Formula  Space group  System  Functional  Calculated widest band gap in the vicinity of the Fermi level [eV]  Calculated E_gap (HOMO-LUMO) [eV]
GaInPAs  P-4m2, tetragonal  -  evGW@r²SCAN  1.205  1.205
NaBeAs  P63/mmc  -  r²SCANh  2.158  2.158
Si5C3  I-42m, tetragonal  neutral V_{C} (site 2 of 2), 40-atom cell  DD-RSH-CAM  0.717  0.717
NiY6Br10  P-1, triclinic  -  DD-RSH-CAM  1.410  1.410